monoclinic HfO2, complex formed by Lu on the Hf site and S on the O site, net charge +3, at the O lattice position having 3 Hf atoms 2.04 to 2.14 Å away by r2SCAN meta-GGA -> Bader atomic charge at a single O site (distance to defect centre: 3.0 Å) -1.37 e, Bader atomic charge at a single O site (distance to defect centre: 3.2 Å) -1.33 e, Bader atomic charge at a single O site (distance to defect centre: 3.3 Å) -1.30 e, Bader atomic charge at a single O site (distance to defect centre: 3.5 Å) -1.35 e, Bader atomic charge at a single Hf site (distance to defect centre: 3.5 Å) 2.65 e, Bader atomic charge at a single O site (distance to defect centre: 3.6 Å) -1.31 e